| Compound | Space group | System | Theory | Remark | Result |
|---|---|---|---|---|---|
| Zr8CN2 | C2/m | (010) surface, 7.7 Å film | HSE06 hybrid DFT | - | density of electronic states g(E) within roughly 0.2 eV on either side of the Fermi level 0.523 states/eV per atom |
| Pd3AuTe8 | C2/m | As substituting for Au, 1 in 4 | HSE06 hybrid DFT | doubtful: the cell isn't fully relaxed | density of electronic states g(E) within roughly 0.4 eV on either side of the Fermi level 0.383 states/eV per atom |